Computed values

Task: estimate the AM05 result for a (100)-oriented surface of orthorhombic ordered In<sub>0.6</sub>Ga<sub>0.4</sub>As<sub>0.2</sub>Sb<sub>0.8</sub> in Imm2, #44 (8.9-Å-thick slab).
Answer: IP 4.42 eV

Task: estimate the DFT (r2SCAN) result for the (010) surface of Cd2Hg3STe4 in Cm (9.0 Å film).
Answer: IP 5.42 eV

Q: What does rVV10 give for a 2D sheet of monoclinic ScSbSe<sub>3</sub> in P2<sub>1</sub>/m, #11 (thickness 1 layer)?
A: The IP is 5.61 eV.

Q: What does r²SCAN+rVV10 give for a (010)-oriented surface of monoclinic FeNb<sub>2</sub>O<sub>6</sub> (ferrous niobate) in C2/m, #12 (7.5-Å-thick slab)?
A: The IP is 3.86 eV.